Simulation summary

According to HSE, C12H13Cl3N4O (P-1) has a computed energy band gap of 2.60 eV.
According to HSE, ULi7Se6 (R3) has a computed energy band gap of 2.32 eV.
According to HSE, ZrP2S6 (Fdd2) has a computed energy band gap of 3.00 eV.
According to HSE, tricalcium diantimonide (Pnma) has a computed energy band gap of 1.22 eV.
At the HSE level, VBeNaO4 (I-4) shows a computed energy band gap of 5.28 eV.
At the r²SCAN level, InY3O (I4/mmm) shows a computed energy band gap of 0.00 eV.
At the HSE level, LuGaB2O6 (R-3) shows a computed energy band gap of 6.88 eV.
According to HSE, C10H18O4Pb (P-1) has a computed energy band gap of 5.56 eV.